- Ni14MnV (space group P4/mmm), neutral vanadium-on-Ni antisite (site 5 of 5), supercell size: 32 atoms, reference: pure elements: N12 (remark: doubtful: it includes the strain energy of another functional's geometry) formation enthalpy -0.55 eV
- Co7P4 (space group P-6m2), neutral Co vacancy (12-fold site), 33-atom cell, Co-rich: hybrid DFT (HSE06) (remark: doubtful: it includes the strain energy of another functional's geometry) formation enthalpy 0.31 eV
- Bi3Pd12Pt (space group P4/mmm), neutral Pt-on-Bi antisite (site 2 of 2), supercell size: 32 atoms, reference: pure elements: MS-B86bl (remark: doubtful: it includes the strain energy of another functional's geometry) formation enthalpy 1.22 eV
- ordered Ge0.5Si6.5C (space group Cm), neutral Si vacancy (site 3 of 10), supercell size: 32 atoms, reference: pure elements: vdW-DF-C09 (remark: doubtful: it includes the strain energy of another functional's geometry) formation enthalpy 0.85 eV
- BaLa4 (space group I4/mmm), neutral Ba interstitial, 25-atom cell, La-rich: DFT (PBEsol) formation enthalpy 1.38 eV
- Hf2ZrN2 (space group R3m), neutral Hf vacancy (site 1 of 2), 35-atom cell, from the pure elements: hybrid DFT (HSE06) (remark: doubtful: it includes the strain energy of another functional's geometry) formation enthalpy 3.22 eV
- Y6BS5 (space group C2/m), neutral S vacancy (site 1 of 3), supercell size: 36 atoms, reference: pure elements: r²SCAN+SOC (remark: doubtful: it includes the strain energy of another functional's geometry) formation enthalpy 4.84 eV
- Pd9ZrLa2 (space group P4/mmm), neutral interstitial La, supercell size: 24 atoms, reference: pure elements: DFT (PBEsol) (remark: doubtful: two programs disagree under PBEsol) formation enthalpy 5.17 eV
- Al3Ir4Fe (space group P4/mmm), neutral Fe vacancy, supercell size: 32 atoms, reference: pure elements: hybrid DFT (HSE06) (remark: doubtful: it includes the strain energy of another functional's geometry) formation enthalpy 1.23 eV
- Pt8Cu (space group I4/mmm), neutral H interstitial, 27-atom cell, Pt-rich: r²SCAN+SOC (remark: doubtful: it includes the strain energy of another functional's geometry) formation enthalpy 0.60 eV
- PbSnO3 (space group C2/c), neutral Sn vacancy (site 1 of 2), 40-atom cell, from the pure elements: DFT (r2SCAN) formation enthalpy 6.66 eV
- Al2Ga3Sc3N8 (space group P-4), neutral N vacancy (next to 1 Al, 2 Ga and 1 Sc), supercell size: 32 atoms, reference: pure elements: DFT (PBEsol) formation enthalpy 3.66 eV
- ordered In0.25Al0.75N (space group Pm), neutral N vacancy (site 3 of 8), supercell size: 32 atoms, reference: pure elements: SevenNet-0 (machine-learned potential) formation enthalpy 3.21 eV
- rubidium hexachlorotechnetate(IV) (space group Fm-3m), neutral Cl vacancy, supercell size: 36 atoms, reference: pure elements: DFT (r2SCAN) formation enthalpy 2.04 eV
- VTi2CN2 (space group I4/mmm), neutral vanadium vacancy, supercell size: 30 atoms, reference: pure elements: DFT (r2SCAN) formation enthalpy 3.55 eV
- VSe2H, neutral H vacancy in a sheet, supercell size: 48 atoms, reference: pure elements: DFT (PBEsol) formation enthalpy 0.26 eV
- InTa4C2P (space group P-6m2), neutral Ta vacancy (site 2 of 2), supercell size: 32 atoms, reference: pure elements: PET-MAD-S 1.6 (machine-learned potential) formation enthalpy 2.46 eV
- Sc2GeN (space group R-3m), neutral Ge vacancy, supercell size: 28 atoms, reference: pure elements: TM (remark: doubtful: it includes the strain energy of another functional's geometry) formation enthalpy 2.31 eV
- GaY3N (space group Pm-3m), neutral Ga vacancy, supercell size: 40 atoms, reference: pure elements: DFT (PBEsol) formation enthalpy 4.30 eV
- CaZr3N4 (space group P63/mmc), neutral N vacancy (next to 6 Zr), 48-atom cell, from the pure elements: PET-OMat-S (machine-learned potential) formation enthalpy 3.55 eV
- AgKFr2F6 (space group Fm-3m), neutral interstitial F, supercell size: 30 atoms, reference: pure elements: r²SCAN+D4 formation enthalpy 0.50 eV
- Cu5Mg (space group P6/mmm), neutral Mg vacancy, in the copper-rich limit, using a cell of 36 atoms: PET-OMAD-S (machine-learned potential) formation enthalpy 2.24 eV
- V2W2S7Se (space group P3m1), neutral vanadium-on-W antisite (site 2 of 2), supercell size: 36 atoms, reference: pure elements: DFT (PBEsol) (remark: doubtful: it includes the strain energy of another functional's geometry) formation enthalpy -0.13 eV
- ZrHf5C2N4 (space group P-3m1), neutral Hf vacancy (site 2 of 3), supercell size: 36 atoms, reference: pure elements: r²SCAN-L (remark: doubtful: it includes the strain energy of another functional's geometry) formation enthalpy 1.60 eV
- BiCuSrS3 (space group Cmcm), neutral S vacancy (6-fold site), supercell size: 36 atoms, reference: pure elements: r²SCAN+rVV10 formation enthalpy 2.91 eV
- Co8MoNb3 (space group Cm), neutral Nb-on-Co antisite (site 6 of 6), supercell size: 36 atoms, reference: pure elements: DFT (PBEsol) formation enthalpy 0.36 eV
- AlSc6N7 (space group R-3), neutral N vacancy (next to 1 Al and 5 Sc), supercell size: 28 atoms, reference: pure elements: DFT (PBEsol) formation enthalpy 3.29 eV
- AlCuSc2 (space group P4/mmm), neutral Al vacancy, supercell size: 32 atoms, reference: pure elements: MACE-MPA-0 (machine-learned potential) formation enthalpy 1.76 eV
- lithium hexafluoroplatinate(IV) (space group P4_2/mnm), neutral F vacancy (site 1 of 2), supercell size: 36 atoms, reference: pure elements: hybrid DFT (HSE06) (remark: doubtful: it includes the strain energy of another functional's geometry) formation enthalpy 3.06 eV
- ordered InAs0.4Sb0.6 (space group C2/m), neutral In vacancy (next to 3 As and 3 Sb), supercell size: 30 atoms, reference: pure elements: DFT (PBEsol) formation enthalpy 0.47 eV
- HgSn2S3 (space group I4/mmm), neutral Hg vacancy, supercell size: 30 atoms, reference: pure elements: DFT (r2SCAN) formation enthalpy -0.25 eV
- AuHf4GeN2 (space group P-6m2), neutral Ge vacancy, supercell size: 32 atoms, reference: pure elements: OFR2 (remark: doubtful: it includes the strain energy of another functional's geometry) formation enthalpy 2.07 eV